Computed values

| Formula | Space group | Functional | Result |
|---|---|---|---|
| Gd2Cu4GeSi3 | P4/mmm | r2SCAN+rVV10 | energy above competing phases 0 meV/atom; states at Fermi level 0.25 per eV per atom |
| monoclinic KNaAs2Te2O12 | No. 3 | r2SCAN+rVV10 | energy above competing phases 16 meV/atom |